Computed values

C26H28N4O10 (space group P-1); r²SCAN+rVV10; effective hole mass parallel to a 3.4 m_0
EuCuF6 (space group R-3); r²SCAN; hole effective mass in the ab plane 23 m_0; m_h* (∥ c) 16 m_0
Cs2CdCr4O14·2H2O (space group P-1); r²SCAN; hole effective mass m_h* at 6° from [010] 5.3 m_0; hole effective mass m_h* at 6° to the [101] axis 8.9 m_0; hole effective mass m_h* at 13° to the [10−1] axis 48 m_0
Ti3O3N2 (space group Cmc2_1); r²SCAN; m_h* (∥ c) 1.2 m_0; effective hole mass parallel to a 2.0 m_0; m_h* (∥ b) 7.0 m_0
Na2BaS2 (space group P-3m1); r²SCAN+rVV10; hole effective mass in the ab plane 2.4 m_0; m_h* (∥ c) 2.5 m_0
RbAgH2Br4 (space group I222); r²SCAN+rVV10; effective hole mass parallel to a 2.5 m_0; m_h* (∥ b) 3.9 m_0; m_h* (∥ c) 4.7 m_0
Ba7Sb4O (space group C2/m); r²SCAN+rVV10; hole effective mass m_h* at 3° from the (100) normal 1.9 m_0; m_h* (∥ b) 2.5 m_0; hole mass 3° off the c-axis 3.7 m_0
K2ThSnTe4 (space group P2/m); r²SCAN+rVV10; m_h at 7° to [100] 0.35 m_0; m_h* (∥ b) 1.6 m_0; hole effective mass m_h* at 7° from the (001) normal 3.7 m_0
Na4Ra3P4 (space group Immm); r²SCAN+rVV10; m_h* (∥ b) 0.36 m_0; effective hole mass parallel to a 0.87 m_0; m_h* (∥ c) 4.3 m_0
Rb2TlNpF8 (space group I-4m2); r²SCAN; hole effective mass in the ab plane 7.0 m_0
Al2CS (space group I-42d); r²SCAN; hole effective mass in the ab plane 0.76 m_0; m_h* (∥ c) 1.1 m_0
Ba4FeRh2O9 (space group P321); r²SCAN+U; m_h* (∥ c) 2.8 m_0
HgAl2S4 (space group I-4); r²SCAN; hole effective mass in the ab plane 2.3 m_0; m_h* (∥ c) 2.4 m_0
PbC2O4 (space group P-1); r²SCAN+rVV10; hole effective mass m_h* at 10° to the [101] axis 0.96 m_0; hole effective mass m_h* at 19° to the [1−1−1] axis 2.0 m_0; hole effective mass m_h* at 20° to the [11−1] axis 5.4 m_0
CsCdInBr6 (space group P312); r²SCAN+rVV10; hole effective mass in the ab plane 3.0 m_0
Sr3V(BO3)3 (space group R-3); r²SCAN+U; hole effective mass in the ab plane 45 m_0; m_h* (∥ c) 41 m_0
Ti2VCl6 (space group C2/m); r²SCAN+U+rVV10; m_h* (∥ b) 6.5 m_0
BaTmFe4O7 (space group P2_1); r²SCAN+U; m_h* (∥ b) 17 m_0; m_h at 12° to [100] 44 m_0
NdMnPO (space group P4/nmm); r²SCAN; hole effective mass in the ab plane 0.75 m_0; m_h* (∥ c) 16 m_0
K2TlBO3 (space group Pmmn); r²SCAN; effective hole mass parallel to a 0.54 m_0; m_h* (∥ b) 8.9 m_0; m_h* (∥ c) 9.0 m_0
C13H12ClCuN9S (space group Cmc2_1); r²SCAN+rVV10; m_h* (∥ c) 5.9 m_0; m_h* (∥ b) 19 m_0; effective hole mass parallel to a 34 m_0
C9H6N2O (space group P-1); r²SCAN+rVV10; effective hole mass m_h parallel to [1−10] 3.3 m_0; hole effective mass m_h* at 5° to the [110] axis 46 m_0
TlBaMnCl5 (space group C2/c); r²SCAN+U+rVV10; effective hole mass parallel to a 1.7 m_0; m_h* (∥ b) 49 m_0
CaMgF4 (space group P4/nbm); r²SCAN; hole effective mass in the ab plane 12 m_0; m_h* (∥ c) 10 m_0